Crystal & Symmetry & System & Functional & Remark & Result & experiment \\
\hline
ordered LiTa$_{0.5}$Nb$_{0.5}$O$_3$ & R$\bar{3}$, No. 148 & - & DFT (PBEsol) & without LO-TO splitting & ω$_{max}$(Γ) 890 cm-1 & - \\
SnSi3C4 & P-43m & +1% biaxial strain in the (111) plane & GW (G₀W₀@PBE) & - & theoretical E$_g$ (direct) 2.386 eV & - \\
Bi$_2$MgTiZr$_2$ & Immm, No. 71 & under biaxial strain of -1% in the (001) plane & DFT (PBE) & - & unit-cell parameter a 4.128 Å; lattice constant b 4.402 Å; unit cell dimension c 15.03 Å; calculated density 8.181 g/cm³; average distance from each atom to its closest neighbor 2.980 Å; d$_{min}$(Ti–first shell) 3.017 Å & - \\
MgCdZn2S4 & Amm2 & - & PET-OMat-S (machine-learned potential) & - & V/N 22.3 Å^3/atom & - \\
ordered Ta$_{0.5}$Nb$_{0.5}$N & Pmm2, No. 25 & [100], [001] shear strain component = +3% & DFT (PBEsol) & - & theoretical band-gap energy 0.00 eV & - \\
AsScSe$_2$Te & - & freestanding sheet, in the unit cell of ScSbSe$_2$Te & DFT (r2SCAN) & doubtful & ionization potential 6.74 eV & - \\
TaGe & Pm & - & rSCAN & - & density of states N(E) averaged over approximately E$_F$ ± 0.4 eV 0.498 states/eV per atom & - \\
AlBiO$_3$ & P6$_3$/mmc, No. 194 & - & PET-OMat-S (machine-learned potential) & - & lowest Γ-point phonon frequency excluding acoustic modes (imaginary reported as negative) 54.95 cm-1 & - \\
CSi$_7$ & Amm2, No. 38 & - & LAK & - & density of states N(E) averaged over approximately E$_F$ ± 0.2 eV 0.031 states/eV per atom & - \\
As$_4$Cs$_2$GeZn$_3$ & C222, No. 21 & - & PET-OMat-S (machine-learned potential) & - & V/N 27.1 Å^3/atom & - \\
ordered W$_{0.5}$Mo$_{0.5}$SiC$_2$ & P3m1, No. 156 & under biaxial strain of +1% in the (0001) plane & DFT (PBEsol) & - & density of states N(E) averaged over approximately E$_F$ ± 0.2 eV 0.378 states/eV per atom; E(ε) − E(0) 2.504 meV/atom; average in-plane stress (tensile positive) 4.093 GPa & - \\
ordered Ba$_{0.5}$Ca$_{0.5}$HfO$_3$ & I$\bar{4}$2m, No. 121 & in the unit cell of SrCaHf$_2$O$_6$ & r2SCAN+rVV10 & - & electron band mass 1.10 m_0 & - \\
ordered ZrS$_{0.5}$Se$_{1.5}$ & - & freestanding sheet & HSE06@PBE & - & theoretical E$_g$ (direct) 1.724 eV & - \\
Cd$_3$Cu$_5$O$_8$ & Imm2, No. 44 & in the unit cell of Cd$_3$Sn$_5$O$_8$ & DFT (LDA) & - & density of states N(E) averaged over approximately E$_F$ ± 0.4 eV 0.397 states/eV per atom; maximum local spin moment 0.001 μ_B & - \\
La$_3$O$_7$Ta & Cmmm, No. 65 & - & DFT (PBE) & - & unit-cell parameter a 7.737 Å; lattice constant b 11.16 Å; unit cell dimension c 3.967 Å; calculated density 6.876 g/cm³; average distance from each atom to its closest neighbor 2.174 Å & - \\
NaMgP & P4/nmm & - & PBEsol+D3(BJ)-ATM & - & theoretical E$_g$ (direct) 1.830 eV & - \\
ordered Al$_{0.75}$Ga$_{0.25}$P & Cm, No. 8 & - & DFT (PBEsol) & - & unit-cell parameter a 14.32 Å; lattice constant b 3.857 Å; unit cell dimension c 6.672 Å; calculated density 2.796 g/cm³; average distance from each atom to its closest neighbor 2.362 Å; lattice parameter β (conventional cell) 117.8 ° & - \\
CuMnSb & I$\bar{4}$m2, No. 119 & under biaxial strain of +1% in the (001) plane & DFT (PBE) & - & net magnetic moment μ 0.00 μB/atom & - \\
Ga$_2$Ge$_2$O$_5$ & P$\bar{3}$m1, No. 164 & - & DFT (LDA) & - & reciprocal of the direction-averaged inverse hole effective mass 1.036 m_0 & - \\
AuLiS & Fddd, No. 70 & - & DFT (r2SCAN) & without LO-TO splitting & ω$_{max}$(Γ) 354 cm-1 & - \\
ordered YGa$_{0.5}$Al$_{1.5}$N$_3$ & P3m1, No. 156 & - & DFT (LDA) & without LO-TO splitting & ω$_{max}$(Γ) 722 cm-1 & - \\
B3 aluminum antimonide & - & under biaxial strain of +1.6% in the (001) plane & DFT (PBEsol) & - & calculated density 4.163 g/cm³; average distance from each atom to its closest neighbor 2.681 Å; d$_{min}$(Al–first shell) 2.681 Å; longest Al bond length in the first coordination shell 2.681 Å; lattice strain perpendicular to the (001) planes -1.631 % & unstrained AlSb (F-43m): density = 4.26 g/cm³ (300 K) \\
Cd$_4$HgTe$_6$Zn & Pm, No. 6 & uniaxial [010] strain of +0.75% & DFT (PBEsol) & - & reciprocal of the direction-averaged inverse hole effective mass 0.097 m_0; E(ε) − E(0) 0.230 meV/atom; uniaxial stress (+ tensile, − compressive) 0.295 GPa & - \\
ordered W$_{0.5}$Mo$_{0.5}$BiBr & P$\bar{6}$m2, No. 187 & - & rev-vdW-DF2 & - & heat of formation 0.25 eV atom⁻¹ & - \\